{"compound": "amorphous multicomponent oxide with In, Ga and Zn cations in a mole ratio of 2:3:1", "system": "Ga atom (bonded to 4 O; to 5 O without the defect; 3.49 Å from the defect) at an O vacancy (charge +2; the missing O was bonded to 2 In and 2 Ga; nearest metals Ga at 2.1 Å, In at 2.3 Å, Ga at 2.4 Å, In at 2.7 Å and Ga at 3.3 Å)", "method": "HSE06 on r2SCAN geometries", "remark": "such values missed their lab check; a learned potential made the glass", "⁷¹Ga NMR quadrupolar coupling parameter C_Q [MHz]": -12.5}
{"compound": "amorphous multicomponent oxide with In, Ga and Zn cations in a mole ratio of 10:1:1", "system": "In atom (bonded to 6 O at 2.12 to 2.27 Å), pristine, quenched model 6", "method": "LAK on r2SCAN geometries", "remark": "such values missed their lab check, which had only other elements; a learned potential made the glass", "¹¹⁵In NQCC (C_Q) [MHz]": 182}
{"compound": "cubic yttrium sesquioxide", "space_group": "Ia-3", "system": "Cl incorporated on the O sublattice, overall spin moment 1 μB when the defect charge is 0, 2 μB when it is -1", "method": "HSE06 + one-dimensional multiphonon theory", "remark": "the carrier changes its orbital on the way; such values missed their lab check badly, and real capture can be far faster", "σ_n (direct multiphonon, 300 K, q = 0) [cm²]": 9.9e-16, "σ_n (direct multiphonon, 150 K, q = 0) [cm²]": 2.4e-16, "σ_n (direct multiphonon, 450 K, q = 0) [cm²]": 2e-15, "nonradiative electron capture coefficient at 300 K, direct multiphonon emission, for a center initially in charge state 0 [cm³/s]": 1.6e-08, "thermal activation energy of σ_n near 300 K, electron capture at q = 0 [eV]": 0.05}
{"compound": "W on the Al site at the CSL interface between Al-terminated θ-CuAl2(001) and O-terminated α-quartz SiO2(0001)", "system": "one solute atom per 1.08 nm², with SiO2 strained 3.5% and -0.4% to fit a 3:5 surface-cell match at 15° rotation", "method": "r2SCAN", "remark": "this method missed its lab check; an idealized interface, with no sites tried inside the SiO2; the partner has distorted; the conductor would break within itself first; the fracture surfaces are metastable; the bare oxygen-rich face may have a lower form", "Rice-Wang strengthening energy per solute atom (positive = strengthening, negative = embrittling), solute remaining on the CuAl2 surface [eV]": 0.10, "solute-induced change in the work of separation per unit area, with the solute left on the CuAl2 fracture surface [J/m²]": 0.01}